Calculated properties

rhombohedral NiO12Ra4Re2 in R-3m was studied in r2SCAN+U, where its effective mass of conduction electrons within the a–b plane equals 1.6 m_0 and its electron effective mass along the c axis equals 7.9 m_0.
Within DFT (r2SCAN), orthorhombic IO8Sc2Tl in Cmmm is found to have an electron effective mass along [100] of 0.25 m_0, an electron effective mass along the c axis of 0.43 m_0 and a me* along b of 0.53 m_0.